DFT-PBE gives MgMnZnN3 in Cc (+1.2% biaxial strain in the (100) plane) a maximum distance from Mg to its first-shell neighbors of 2.132 angstrom and a strain along the (100) plane normal of -0.954 %.
DFT-PBE predicts that ScGaN2 (scandium gallium nitride) in Fd-3m, no. 227 (remark: doubtful: it includes the strain energy of another functional's geometry) has an E_f of -0.92 eV atom⁻¹.
PET-OMat-S (machine-learned potential) predicts that Al3BP3Sb in P3m1, no. 156 has an E_f of -0.13 eV atom⁻¹.
RPBE predicts that Sn2STe in P4/mmm, no. 123 (pressure: 2 GPa) (remark: without LO-TO splitting) has a maximum zone-center phonon frequency (no LO-TO splitting) of 104 1/cm.